Calculated properties

Q: What does HISS give for a v(O)-C(O) pair in monoclinic HfO2 (P2_1/c, no. 14) (on the O site with 4 Hf neighbours at a mean 2.20 Å and the O site with 3 Hf neighbours at a mean 2.08 Å, net spin 1 μB at charge -1 and 0 μB at charge -2, in a metastable form at charge -2) (remark: the host also self-traps holes; such values missed their lab check)?
A: The luminescence band width at 0 K for capture of a hole by the defect with charge -2 is 0.49 eV.

Task: estimate the DD-r2SCAN result for a N(Si)-Au(Si) pair in c-Si (net spin 2 μB at charge 0 and 1 μB at charge -1) (remark: the spin is unsure; such values missed their lab check).
Answer: 0 K emission peak width (FWHM) for capture of a CBM electron by the 0 charge state 0.10 eV and luminescence band width at 0 K for capture of a hole by the defect with charge -1 0.12 eV